DFT results

SnGeSe2 (space group Pmc21) | rMS-RPBEl (remark: doubtful: it includes the strain energy of another functional's geometry) | energy relative to the P21/c order: 1.730 meV/atom
ScNb2O6 (space group P21) | optB88-vdW (remark: doubtful: it includes the strain energy of another functional's geometry) | energy relative to the P21/c order: 2.858 meV/atom
FePdSe4 (space group R-3) | r2SCAN+rVV10 (remark: doubtful: it includes the strain energy of another functional's geometry) | energy relative to the P21/c order: 16.61 meV/atom
CaMgO4 (space group P-1), P-1-ordered, unlike-pair fraction 58% | N12-SX (remark: doubtful: it includes the strain energy of another functional's geometry) | energy relative to the P21/c order: 13.17 meV/atom
Hf2IrPdSi2 (space group Pmn21) | HSE (remark: doubtful: it includes the strain energy of another functional's geometry) | energy relative to the P21/c order: 11.54 meV/atom